Relaxed structures from a DFT study of interstitial Si near the interface of SiO2 on Si3N4

They can include metastable forms and reference structures, such as a clean host or a free molecule. Learned potentials proposed many of the starting structures, and made any amorphous part.

A periodic cell (H11N81O75Si98, charge +1, net moment 1 μB), relaxed in r2SCAN:
265
Lattice="11.3 0 0 0 11.3 0 0.0291 0.0511 25.4063" pbc="T T T"
O 6.309 10.101 0.112
Si 6.892 8.586 0.219
N 1.795 6.411 0.319
Si 3.238 9.683 0.297
O 10.529 10.553 0.331
O 9.019 5.859 0.413
N 10.733 7.833 0.432
Si 9.661 2.208 0.677
O 5.004 5.889 0.786
N 4.21 8.315 0.779
O 11.127 2.897 0.87
N 1.699 9.218 0.873
Si 1.195 1.974 1.058
Si 6.133 4.774 1.102
N 3.791 11.103 1.072
N 8.343 3.07 1.284
Si 5.53 10.88 1.263
Si 3.496 3.808 1.36
Si 10.027 6.6 1.437
N 6.293 1.007 1.595
O 2.568 2.523 1.713
N 5.108 3.484 1.736
N 9.288 0.836 1.829
N 6.654 7.928 1.803
Si 10.644 11.096 1.895
N 11.221 5.491 2.012
Si 1.544 6.106 1.957
Si 7.8 1.564 2.064
N 0.688 0.864 2.225
N 2.745 4.971 2.347
Si 5.05 8.372 2.341
N 7.123 5.263 2.446
Si 1.333 9.15 2.583
Si 5.542 2.118 2.715
Si 8.055 3.869 2.787
N 5.225 10.008 2.774
N 9.166 7.11 2.919
N 11.012 9.741 2.872
Si 3.777 10.971 2.874
Si 7.411 6.914 2.962
H 10.295 9.025 2.952
N 1.513 7.502 3.075
N 7.102 2.513 3.396
H 3.678 6.803 3.435
Si 10.991 4.631 3.478
N 2.397 10.156 3.527
N 4.339 1.201 3.605
N 0.887 3.442 3.747
N 9.489 3.878 3.742
N 4.409 7.463 3.658
Si 0.709 1.716 3.819
Si 2.408 4.257 3.861
H 9.73 1.909 4.105
N 10.465 1.315 4.456
Si 9.676 6.754 4.569
N 6.827 7.412 4.581
N 11.171 6.012 4.658
Si 1.385 6.882 4.736
N 2.429 5.612 4.833
N 1.966 1.158 4.866
N 3.539 3.51 4.858
Si 3.539 1.862 5.023
Si 5.23 7.234 5.145
Si 1.879 10.745 5.091
H 7.461 2.434 5.157
N 8.454 5.601 5.162
Si 9.021 4.046 5.444
N 0.326 10.505 5.733
Si 10.276 0.392 5.819
N 8.085 2.707 5.929
Si 7.784 6.903 5.936
N 9.273 7.841 5.876
N 4.853 5.741 6.022
Si 3.373 4.851 6.06
N 1.83 7.749 6.19
H 10.909 4.939 6.34
N 3.015 10.208 6.292
H 5.529 10.734 6.295
N 8.924 10.75 6.317
N 5.044 8.344 6.537
N 4.15 1.586 6.622
N 10.196 4.273 6.623
Si 3.326 8.569 6.773
Si 9.302 9.153 6.92
Si 4.29 11.2 6.906
N 10.713 0.935 7.371
N 2.179 5.224 7.427
Si 5.779 5.354 7.413
N 6.992 6.649 7.42
Si 0.376 10.76 7.431
Si 7.406 2.56 7.488
N 6.082 3.657 7.562
Si 1.777 6.854 7.724
Si 6.306 8.228 7.833
N 7.695 9.242 7.799
Si 7.978 10.973 7.773
N 6.788 0.924 7.85
Si 4.509 2.836 7.863
N 10.764 9.411 8.004
Si 10.167 3.886 8.242
N 3.121 7.757 8.309
N 1.558 0.34 8.364
N 0.463 3.233 8.404
Si 0.406 1.584 8.544
N 8.816 2.842 8.513
N 4.237 10.948 8.634
Si 1.849 4.13 8.674
N 3.11 3.081 8.915
N 4.898 5.616 8.87
N 0.553 7.09 8.975
Si 5.63 0.57 9.149
Si 0.26 8.736 9.333
N 8.78 11.31 9.289
Si 4.253 7.095 9.407
N 10.107 5.005 9.544
N 5.552 8.254 9.459
Si 2.692 11.004 9.454
N 5.179 2.109 9.554
H 5.332 5.101 9.631
Si 9.177 1.665 9.665
H 9.184 5.333 9.796
N 1.757 9.611 9.958
N 10.871 1.486 10.116
N 1.566 4.916 10.202
Si 0.137 5.87 10.165
N 6.295 10.83 10.343
Si 3.731 2.433 10.358
Si 7.871 0.022 10.719
N 2.935 0.899 10.818
Si 5.743 9.285 10.796
N 10.84 8.907 10.913
N 8.107 1.748 11.012
N 3.747 6.626 11.011
H 8.694 7.312 10.954
Si 2.813 5.152 11.309
Si 1.076 9.42 11.515
Si 11.21 1.083 11.674
N 3.621 3.624 11.673
Si 9.864 7.755 11.722
N 11.024 6.437 11.789
O 6.889 8.885 11.927
N 4.325 9.295 11.918
N 0.813 10.988 12.187
Si 2.222 0.641 12.329
Si 3.623 7.749 12.29
N 8.443 10.993 12.359
N 1.92 8.217 12.503
Si 8.559 1.432 12.603
N 10.173 1.937 12.731
O 2.125 5.627 12.73
O 1.277 1.962 12.761
O 5.601 4.795 12.928
Si 0.996 6.78 12.875
Si 7.247 10.022 13.051
Si 4.389 3.725 13.227
N 5.872 11.117 13.202
N 9.44 8.394 13.277
Si 4.402 10.316 13.302
O 3.183 0.079 13.497
H 10.036 9.179 13.522
N 4.668 7.197 13.702
O 7.594 1.869 13.837
O 4.997 2.324 13.775
O 7.452 6.785 13.842
Si 11.306 2.465 13.86
Si 5.989 6.048 13.873
Si 6.125 1.242 14.128
O 0.633 3.892 14.257
O 3.367 4.193 14.448
O 0.549 6.987 14.437
Si 8.33 7.999 14.517
N 7.269 9.403 14.679
O 1.582 9.465 15.124
N 4.354 9.649 15.124
O 10.681 1.791 15.162
Si 1.978 3.865 15.227
Si 4.333 7.82 15.248
O 6.111 5.282 15.308
Si 1.363 7.87 15.512
O 6.053 0.549 15.619
O 2.106 2.272 15.602
O 2.88 7.318 15.675
Si 6.09 10.195 15.704
O 9.134 7.768 15.903
Si 2.716 10.263 16.016
O 5.402 7.41 16.4
O 1.537 4.757 16.518
Si 2.041 1.097 16.726
Si 6.226 6.02 16.739
Si 10.614 1.749 16.775
O 10.253 5.589 16.898
O 0.73 7.784 16.987
O 0.503 0.696 17.114
O 9.111 1.367 17.173
Si 9.238 6.805 17.223
O 7.698 6.293 17.331
O 6.166 9.833 17.262
O 10.987 3.159 17.436
Si 0.177 4.695 17.475
O 2.531 9.615 17.511
O 5.556 5.021 17.771
O 2.678 1.682 18.072
Si 1.345 8.711 18.2
O 5.067 2.646 18.403
Si 8.214 1.68 18.494
O 7.573 3.185 18.452
O 7.043 0.598 18.567
O 9.685 7.499 18.62
Si 5.992 10.698 18.637
O 4.527 0.058 18.695
Si 6.098 3.833 18.729
O 0.039 9.505 18.753
Si 4.021 1.569 18.951
O 0.45 5.107 18.999
O 2.078 7.848 19.313
Si 10.095 8.783 19.55
O 9.181 1.413 19.742
O 8.701 9.57 19.759
O 6.174 9.775 19.941
O 6.035 4.502 20.188
O 3.96 6.306 20.293
O 3.785 1.895 20.494
O 1.821 3.624 20.622
Si 0.722 4.813 20.581
Si 2.615 7.141 20.665
Si 7.505 9.739 20.875
Si 5.014 5.371 21.115
O 10.673 8.637 21.063
O 1.426 6.155 21.175
Si 9.064 0.891 21.278
Si 3.113 3.041 21.411
O 10.644 4.4 21.355
O 7.766 11.219 21.522
O 10.352 11.274 21.592
O 2.982 8.267 21.768
O 4.124 4.231 21.85
O 5.895 6.323 22.049
O 7.365 8.551 21.959
O 8.986 2.286 22.09
Si 10.938 9.867 22.136
O 1.229 10.145 22.286
Si 10.057 3.424 22.552
O 2.648 2.291 22.734
Si 6.889 7.282 22.894
Si 2.263 9.096 22.958
O 11.31 2.558 23.059
O 8.185 6.407 23.319
O 10.211 9.422 23.497
Si 1.465 2.82 23.68
O 1.523 4.502 23.698
O 9.352 4.215 23.774
O 1.297 8.087 23.783
O 3.699 6.456 23.979
O 3.266 9.76 24.046
N 6.142 7.727 24.366
Si 8.368 5.288 24.495
Si 2.553 5.429 24.575
H 9.527 1.739 24.73
O 1.611 1.794 24.922
O 6.931 4.726 25.038
Si 4.723 7.112 25.105
Si 9.989 9.237 25.089
O 3.367 4.179 25.207
O 8.458 8.861 25.291
Si 1.089 7.942 25.379

A periodic cell (H11N81O75Si98, charge +2), relaxed in r2SCAN:
265
Lattice="11.3 0 0 0 11.3 0 0.0291 0.0511 25.4063" pbc="T T T"
O 6.306 10.141 0.118
Si 6.881 8.622 0.213
N 1.799 6.446 0.315
Si 3.228 9.729 0.289
O 10.506 10.585 0.338
O 9.02 5.869 0.409
N 10.73 7.864 0.43
Si 9.649 2.243 0.68
O 4.99 5.93 0.791
N 4.199 8.36 0.781
O 11.111 2.932 0.898
N 1.687 9.265 0.859
Si 1.176 2.003 1.07
Si 6.119 4.812 1.093
N 3.781 11.149 1.075
N 8.323 3.098 1.279
Si 3.49 3.825 1.337
Si 5.519 10.918 1.264
Si 10.025 6.624 1.42
N 6.277 1.043 1.61
O 2.56 2.546 1.716
N 5.098 3.52 1.739
N 9.277 0.874 1.847
N 6.641 7.971 1.807
Si 1.544 6.135 1.944
Si 10.625 11.127 1.896
N 11.223 5.519 2.004
Si 7.787 1.598 2.067
N 0.674 0.892 2.241
N 2.738 4.98 2.334
Si 5.038 8.42 2.339
N 7.111 5.295 2.438
Si 1.317 9.203 2.559
Si 5.534 2.161 2.72
Si 8.046 3.903 2.777
N 5.211 10.056 2.784
Si 7.403 6.943 2.941
N 9.159 7.128 2.908
H 10.289 9.048 2.931
N 10.996 9.776 2.876
Si 3.765 11.024 2.872
N 1.487 7.554 3.048
N 7.093 2.554 3.403
H 3.651 6.87 3.444
Si 10.983 4.648 3.455
N 2.386 10.198 3.518
N 4.316 1.273 3.63
N 0.876 3.458 3.749
N 9.489 3.888 3.725
N 4.402 7.508 3.665
Si 0.698 1.732 3.831
Si 2.383 4.269 3.841
H 9.702 1.853 4.079
N 10.463 1.333 4.484
Si 9.661 6.759 4.548
N 11.159 6.031 4.65
N 6.83 7.412 4.579
N 2.399 5.695 4.725
Si 1.336 6.951 4.692
N 1.956 1.182 4.898
N 3.442 3.563 4.99
Si 3.521 1.899 5.07
H 7.443 2.465 5.142
Si 5.239 7.264 5.135
Si 1.88 10.761 5.087
N 8.452 5.592 5.154
Si 9.032 4.043 5.428
N 0.335 10.494 5.734
Si 10.285 0.379 5.825
N 8.069 2.724 5.923
Si 7.786 6.89 5.926
N 9.269 7.83 5.87
Si 3.29 5.029 5.95
N 4.829 5.748 6.026
N 1.837 7.745 6.182
H 10.912 4.94 6.319
N 3.029 10.206 6.274
H 5.552 10.743 6.271
N 8.933 10.735 6.317
N 5.058 8.348 6.537
N 10.212 4.263 6.609
N 4.165 1.578 6.658
Si 3.336 8.571 6.763
Si 9.311 9.134 6.915
Si 4.309 11.174 6.896
N 10.717 0.913 7.383
N 2.244 5.208 7.379
Si 5.772 5.342 7.407
N 6.989 6.619 7.405
Si 0.38 10.737 7.432
Si 7.42 2.545 7.479
N 6.025 3.614 7.55
Si 1.795 6.849 7.711
Si 6.322 8.207 7.833
N 7.709 9.221 7.801
Si 8.001 10.953 7.776
N 6.798 0.904 7.865
Si 4.647 2.627 8.002
N 10.777 9.379 8
Si 10.205 3.859 8.224
N 3.138 7.746 8.292
N 1.576 0.315 8.352
N 0.523 3.206 8.356
Si 0.423 1.559 8.545
N 8.826 2.833 8.503
Si 1.91 4.1 8.631
N 4.257 10.898 8.627
N 4.887 5.59 8.847
N 3.225 3.105 8.875
N 0.575 7.05 8.955
Si 5.668 0.462 9.173
Si 0.273 8.7 9.327
N 8.809 11.295 9.284
Si 4.265 7.076 9.391
N 5.582 8.208 9.449
Si 2.699 10.971 9.444
N 10.154 4.953 9.546
N 5.201 2 9.605
H 5.308 5.073 9.612
Si 9.19 1.654 9.666
H 9.229 5.246 9.831
N 1.77 9.58 9.948
N 10.889 1.497 10.116
N 1.618 4.882 10.156
Si 0.178 5.83 10.16
N 6.355 10.747 10.339
Si 3.733 2.407 10.372
Si 7.919 11.283 10.729
N 2.909 0.898 10.786
Si 5.805 9.205 10.806
N 10.862 8.863 10.909
N 8.121 1.715 11.01
N 3.763 6.588 10.978
H 8.732 7.245 10.954
Si 2.842 5.124 11.293
Si 1.093 9.4 11.508
Si 11.213 1.083 11.682
N 3.633 3.592 11.667
Si 9.891 7.707 11.727
N 11.077 6.407 11.783
O 6.961 8.833 11.926
N 4.388 9.214 11.888
N 0.805 10.97 12.17
Si 2.222 0.613 12.316
Si 3.67 7.689 12.273
N 8.477 10.968 12.368
N 1.97 8.219 12.509
Si 8.565 1.416 12.614
N 10.18 1.939 12.734
O 2.162 5.623 12.705
O 1.291 1.936 12.779
O 5.652 4.682 12.919
Si 1.04 6.78 12.877
Si 7.282 9.983 13.058
Si 4.393 3.673 13.242
N 5.892 11.061 13.173
N 9.465 8.342 13.28
Si 4.437 10.233 13.27
O 3.203 11.266 13.394
H 10.059 9.126 13.532
N 4.719 7.079 13.643
O 7.567 1.84 13.823
O 4.954 2.247 13.772
O 7.494 6.715 13.823
Si 11.311 2.502 13.861
Si 6.049 5.944 13.851
Si 6.109 1.182 14.118
O 0.643 3.944 14.198
O 3.368 4.192 14.433
O 0.619 7.032 14.437
Si 8.341 7.946 14.516
N 7.282 9.351 14.674
N 4.385 9.497 15.049
O 10.66 1.878 15.17
Si 1.952 3.977 15.227
Si 4.409 7.696 15.187
O 6.165 5.196 15.297
Si 1.489 7.862 15.534
O 6.05 0.471 15.594
O 2.968 7.169 15.662
Si 6.078 10.122 15.7
O 2.012 2.463 15.759
O 9.112 7.742 15.917
Si 2.716 9.875 15.936
O 2.769 0.167 15.955
O 5.489 7.354 16.338
O 1.497 4.906 16.483
Si 6.259 5.95 16.727
Si 1.963 1.262 16.831
Si 10.584 1.818 16.787
O 10.238 5.595 16.921
O 0.757 7.758 16.971
O 0.451 0.741 17.124
O 9.076 1.446 17.155
Si 9.222 6.797 17.25
O 6.082 9.794 17.265
O 7.704 6.236 17.361
O 11.021 3.203 17.463
Si 0.187 4.749 17.494
O 2.541 9.54 17.53
O 5.521 5.003 17.757
O 2.588 1.7 18.223
Si 1.329 8.674 18.217
O 5.007 2.641 18.401
O 7.016 0.575 18.503
Si 8.165 1.684 18.481
O 7.515 3.181 18.47
O 9.666 7.504 18.637
Si 5.946 10.694 18.629
O 4.489 0.063 18.739
Si 6.04 3.823 18.738
O 0.025 9.492 18.731
Si 3.986 1.57 19.011
O 0.482 5.148 19.017
O 2.027 7.818 19.35
Si 10.081 8.796 19.553
O 9.137 1.407 19.723
O 8.691 9.588 19.759
O 6.159 9.778 19.933
O 5.981 4.498 20.193
O 3.945 6.321 20.32
O 3.827 1.919 20.56
O 1.829 3.636 20.645
Si 0.73 4.826 20.6
Si 2.599 7.145 20.7
Si 7.488 9.756 20.867
Si 4.996 5.383 21.139
O 10.668 8.665 21.064
O 1.425 6.155 21.234
Si 9.037 0.907 21.265
O 10.639 4.409 21.351
Si 3.118 3.062 21.451
O 7.741 11.235 21.518
O 10.331 11.301 21.587
O 2.974 8.299 21.774
O 4.107 4.265 21.906
O 7.354 8.574 21.959
O 8.967 2.306 22.071
O 5.898 6.332 22.058
Si 10.926 9.9 22.131
O 1.216 10.184 22.287
Si 10.037 3.438 22.541
O 2.632 2.31 22.767
Si 6.881 7.308 22.892
Si 2.254 9.138 22.953
O 11.284 2.574 23.07
O 8.182 6.445 23.329
O 10.204 9.455 23.498
Si 1.436 2.84 23.69
O 1.493 4.522 23.723
O 9.327 4.229 23.764
O 1.293 8.124 23.78
O 3.69 6.489 23.976
O 3.259 9.803 24.043
N 6.13 7.761 24.366
Si 8.359 5.311 24.485
Si 2.545 5.455 24.563
H 9.531 1.76 24.738
O 1.577 1.814 24.936
O 6.918 4.761 25.036
Si 4.71 7.149 25.102
Si 9.978 9.267 25.084
O 3.37 4.205 25.19
O 8.451 8.882 25.302
Si 1.086 7.976 25.371

A periodic cell (H11N81O75Si98, charge +1, net moment 1 μB), relaxed in r2SCAN:
265
Lattice="11.3 0 0 0 11.3 0 0.0291 0.0511 25.4063" pbc="T T T"
O 6.277 10.106 0.117
Si 6.845 8.584 0.226
N 1.767 6.415 0.322
Si 3.196 9.702 0.286
O 10.479 10.557 0.335
O 9.009 5.841 0.382
N 10.702 7.837 0.442
Si 9.632 2.226 0.683
O 4.966 5.891 0.801
N 4.164 8.332 0.797
O 11.095 2.913 0.9
N 1.657 9.238 0.859
Si 1.161 1.982 1.058
Si 6.108 4.781 1.095
N 3.762 11.121 1.069
N 8.308 3.08 1.29
Si 3.473 3.801 1.341
Si 5.499 10.892 1.263
Si 9.997 6.591 1.421
N 6.263 1.015 1.611
O 2.546 2.517 1.706
N 5.083 3.49 1.738
N 9.26 0.852 1.835
N 6.607 7.938 1.82
Si 10.61 11.107 1.893
N 11.197 5.492 2.015
Si 1.521 6.107 1.955
Si 7.772 1.576 2.072
N 0.665 0.866 2.228
N 2.716 4.95 2.339
N 7.096 5.269 2.442
Si 5.011 8.396 2.359
Si 1.297 9.178 2.562
Si 5.519 2.133 2.727
Si 8.029 3.879 2.793
N 5.192 10.036 2.783
N 9.135 7.102 2.906
H 10.266 9.027 2.927
N 10.976 9.752 2.866
Si 3.748 11.005 2.873
Si 7.38 6.917 2.956
N 1.476 7.53 3.054
N 7.077 2.526 3.411
Si 10.966 4.627 3.474
H 3.62 6.867 3.485
N 2.371 10.175 3.509
N 4.304 1.25 3.637
N 9.469 3.869 3.746
N 4.388 7.488 3.693
Si 0.696 1.706 3.827
N 0.863 3.437 3.758
Si 2.372 4.246 3.854
H 9.71 1.888 4.085
N 10.448 1.303 4.445
Si 9.645 6.747 4.553
N 6.817 7.399 4.587
N 2.402 5.677 4.731
N 11.149 6.022 4.654
Si 1.337 6.934 4.707
N 1.953 1.159 4.898
N 3.436 3.54 4.996
Si 3.521 1.874 5.098
Si 1.883 10.735 5.086
H 7.389 2.472 5.212
N 8.432 5.586 5.153
Si 5.235 7.239 5.163
Si 9.005 4.039 5.453
N 0.319 10.447 5.682
Si 10.271 0.348 5.784
Si 7.773 6.883 5.944
N 9.253 7.822 5.865
N 8.035 2.736 5.968
Si 3.304 5.012 5.956
N 4.853 5.707 6.045
N 1.852 7.739 6.185
N 3.065 10.192 6.245
H 10.874 4.972 6.319
N 8.91 10.729 6.296
H 5.553 10.706 6.452
N 10.189 4.284 6.617
N 5.062 8.319 6.56
N 4.175 1.57 6.688
Si 3.348 8.568 6.775
Si 9.287 9.129 6.909
Si 4.277 11.172 6.981
N 10.735 0.904 7.315
N 2.275 5.224 7.371
N 6.99 6.614 7.432
Si 0.363 10.696 7.381
Si 5.771 5.335 7.467
Si 7.45 2.543 7.559
N 6.047 3.607 7.672
Si 1.818 6.85 7.722
N 7.696 9.219 7.787
Si 7.983 10.953 7.771
N 6.792 0.923 7.939
Si 6.318 8.204 7.876
N 10.762 9.352 7.969
Si 4.662 2.602 8.078
N 1.625 0.263 8.182
Si 10.245 3.839 8.221
N 0.578 3.212 8.275
N 3.141 7.767 8.315
Si 0.521 1.553 8.411
N 8.91 2.775 8.514
Si 1.946 4.118 8.619
N 4.215 10.909 8.721
N 3.246 3.13 8.869
N 4.883 5.631 8.892
N 0.585 7.023 8.942
Si 5.66 0.447 9.25
N 8.875 11.247 9.221
Si 0.248 8.674 9.31
Si 4.268 7.122 9.447
N 5.582 8.258 9.499
Si 2.606 11.033 9.459
Si 9.394 1.552 9.613
N 10.209 4.912 9.556
N 5.094 1.934 9.72
H 5.285 5.104 9.662
N 1.71 9.62 9.924
N 11.082 1.366 9.992
H 9.314 5.003 10.015
N 1.69 4.888 10.152
Si 0.225 5.797 10.172
N 6.455 10.75 10.346
Si 3.573 2.388 10.414
N 2.42 1.066 10.721
Si 8.047 11.265 10.7
N 10.893 8.763 10.89
Si 5.811 9.262 10.883
N 8.431 1.667 11.02
N 3.795 6.655 11.043
H 8.762 7.156 10.968
Si 2.907 5.144 11.32
Si 0.67 0.954 11.367
Si 1.152 9.293 11.5
N 3.725 3.619 11.665
Si 9.943 7.61 11.721
N 11.114 6.316 11.801
O 6.972 8.848 11.988
N 4.393 9.368 11.988
Si 3.711 7.785 12.348
N 0.85 10.764 12.3
N 8.71 10.841 12.266
Si 9.063 1.265 12.53
N 1.977 8.132 12.498
N 10.781 1.699 12.638
O 2.168 5.524 12.722
O 5.775 4.92 12.767
Si 1.079 6.694 12.905
Si 7.427 10.04 13.037
Si 4.667 3.764 13.139
N 6.116 11.203 13.096
H 9.84 9.263 13.207
N 9.636 8.266 13.28
Si 4.631 10.409 13.413
O 8.072 1.746 13.746
O 5.454 2.453 13.683
N 4.658 7.166 13.73
Si 6.045 6.106 13.843
O 3.475 0.199 13.881
O 7.492 6.869 13.9
Si 0.346 10.693 13.923
Si 6.521 1.288 14.029
Si 0.148 2.22 14.08
O 1.189 3.427 14.053
O 3.685 4.304 14.364
O 1.115 0.848 14.467
O 0.716 6.877 14.486
Si 8.49 8.008 14.536
N 7.655 9.524 14.675
O 1.011 9.548 14.853
N 4.913 9.625 14.945
Si 2.374 3.762 15.149
Si 2.689 0.745 15.209
O 6.16 5.248 15.226
Si 4.466 8.007 15.23
O 10.424 2.284 15.289
Si 1.324 8.041 15.445
O 6.407 0.612 15.531
O 2.922 2.292 15.603
O 2.912 7.902 15.628
Si 6.377 10.246 15.653
O 9.219 7.663 15.941
O 1.621 4.545 16.386
O 5.433 7.376 16.387
Si 6.229 5.968 16.666
Si 10.504 1.834 16.853
O 10.363 5.49 16.88
O 0.737 7.915 16.939
O 0.227 0.584 17.045
O 8.988 1.487 17.216
Si 9.263 6.644 17.218
O 6.345 9.892 17.232
Si 1.813 0.257 17.31
O 7.726 6.118 17.261
Si 0.311 4.601 17.437
O 11.092 3.086 17.657
O 5.45 5.017 17.672
O 2.027 10.057 17.827
O 2.371 1.4 18.317
O 4.762 2.693 18.329
Si 1.122 8.797 18.259
Si 8.083 1.732 18.532
O 7.36 3.185 18.459
O 4.469 0.058 18.551
Si 5.942 10.702 18.583
O 6.94 0.64 18.675
Si 5.875 3.822 18.664
O 9.606 7.287 18.682
O 11.03 9.423 18.789
Si 3.865 1.509 18.95
O 0.627 5.125 18.928
O 1.948 7.916 19.308
Si 9.886 8.613 19.6
O 9.086 1.468 19.758
O 8.495 9.397 19.762
O 6.012 9.8 19.924
O 5.85 4.505 20.12
O 3.858 6.334 20.275
O 3.797 1.85 20.522
Si 0.726 4.788 20.526
O 1.805 3.584 20.624
Si 2.512 7.171 20.632
Si 7.335 9.723 20.864
Si 4.9 5.384 21.094
O 10.502 8.543 21.11
O 1.359 6.149 21.164
Si 8.975 0.872 21.263
O 10.62 4.352 21.262
Si 3.096 3.005 21.414
O 7.673 11.199 21.487
O 10.245 11.215 21.543
O 2.907 8.272 21.758
O 4.045 4.242 21.869
O 5.811 6.302 22.043
O 7.191 8.574 21.986
O 8.943 2.249 22.116
Si 10.822 9.816 22.115
O 1.117 10.101 22.252
Si 10.02 3.415 22.494
O 2.618 2.274 22.748
Si 6.787 7.273 22.892
Si 2.184 9.097 22.943
O 11.274 2.566 23.034
O 8.11 6.428 23.304
O 10.132 9.421 23.512
Si 1.423 2.821 23.665
O 9.315 4.242 23.702
O 1.479 4.502 23.706
O 1.242 8.08 23.785
O 3.658 6.468 23.989
O 3.191 9.771 24.034
N 6.084 7.721 24.387
Si 8.335 5.295 24.457
Si 2.517 5.428 24.567
H 9.512 1.769 24.731
O 1.551 1.802 24.919
O 6.905 4.733 25.033
Si 4.669 7.117 25.127
Si 9.941 9.235 25.1
O 3.343 4.18 25.194
O 8.419 8.841 25.337
Si 1.053 7.946 25.379
